| Formula | Symmetry | Theory | Result |
|---|---|---|---|
| Ba3TiO5 | I4/mcm | r²SCAN | calculated direct gap Eg^dir 3.18 eV |
| Ta2W2O11 | R-3m | r2SCAN+rVV10 | calculated direct gap Eg^dir 3.36 eV; bandgap calculated with spin–orbit coupling (SOC) 3.21 eV |
| Cd2Sn2As3P | C2 | r2SCAN+rVV10 | calculated direct gap Eg^dir 0.18 eV; bandgap calculated with spin–orbit coupling (SOC) 0.13 eV |
| Tl2TaCl6 | C2/m | r2SCAN+rVV10 | calculated direct gap Eg^dir 0.54 eV; bandgap calculated with spin–orbit coupling (SOC) 0.36 eV |